Computed values

Crystal	Symmetry	Method	Result
As2 Rb2 S6 Zr1	P-3, #147	r2SCAN+rVV10	shear modulus μ 17.8 GPa; Young's modulus 45.7 GPa; lateral contraction ratio ν 0.28; density ρ 3.40 g/cc; bulk modulus under hydrostatic loading 32.5 GPa; universal anisotropic index 0.80
Ag3AsO4	C2/c	r2SCAN meta-GGA	bandgap pressure coefficient α<sub>P</sub> -22.6 meV/GPa; calculated volumetric deformation potential of the energy gap 1.50 eV; calculated direct-gap volume deformation potential a<sub>V</sub> -1.07 eV; bulk modulus under hydrostatic loading 66.3 GPa
UIr2Si2	P4/nmm	r2SCAN meta-GGA	plasma energy ħω_p 2.59 eV; v<sub>F</sub>,rms 2.69 ×10⁵ m/s; ρλ 21.6 ×10⁻¹⁶ Ω m²; lowest Drude plasma frequency 1.67 eV; maximum plasma frequency 2.94 eV; ρ × λ (best axis) 17.7 ×10⁻¹⁶ Ω m²
Au6 Cu5 Pd1	Immm, #71	r2SCAN meta-GGA	density of states at the Fermi level with spin-orbit coupling 0.29 per eV per atom